DFT results

- amorphous In-Ga-Zn-O (In:Ga:Zn = 1:1:4), O atom (bonded to 2 Ga and 2 Zn; 2.60 Å from the defect) at an O vacancy with one H 3.8 Å away (charge -1; as H on metal; the missing O was bonded to 1 In, 1 Ga and 2 Zn; the metals nearest to the vacant site are Zn at 1.6 Å, In at 1.6 Å, Zn at 2.1 Å, Zn at 2.4 Å and Ga at 2.9 Å): r2SCAN (remark: not checked against measurements; a learned potential made the glass; it may ionize in a larger cell; metals trap two of the electrons, and in HSE06 such forms are almost never as stable as charge +1; without the cell's charged background, about 0.2 eV higher per unit of positive charge; with the core hole its sign may differ) O 1s binding energy shift in the initial-state approximation, relative to the O mean in the pristine film 1.18 eV, initial-state O 1s core-level binding energy shift relative to the same atom in the defect-free structure -0.13 eV
- NbB2 [P6/mmm], Si migration by the vacancy mechanism, on Nb's site, paired with a vacancy of Nb: RPBE on r2SCAN geometries (remark: not checked against measurements; a structure wasn't relaxed in its final electronic state) Eb(solute–vacancy), with Eb > 0 for attraction 0.37 eV
- hexagonal GaN, magnesium–fluorine complex (Mg_Ga–F_i), charge -1, spin 1/2, about Cs symmetry, nucleus: N with 4 Ga at 1.94 to 1.96 Å, 2.77 Å from the atom with the most spin: HSE06 atomic p spin population ρp (PAW sphere) 0.053 electrons
- CH3* on Rh(100): rev-vdW-DF2 ΔZPE of adsorption 0.1 eV, net Bader charge of the adsorbate -0.17 e, change in work function due to adsorption of one adsorbate per 1.16 nm² -0.24 eV, wavenumber of the stiffest harmonic adsorbate mode 3013 cm^-1